Simulation summary

compound; functional; interatomic distance from gallium to the nitrogen atom of the leaving ligand in the reactant [Å]; Wiberg-Mayer bond order to the leaving group (total); relaxed stretching force constant of the bond being broken [N/m]; Bader fragment charge of the leaving ligand before dissociation [e]; electronic dissociation energy to unrelaxed fragments [kJ/mol]
gas-phase reaction Ga(NMe2) → Ga + NMe2; PBE0-D3(BJ); 1.873; 1.04; 276; -0.58; 305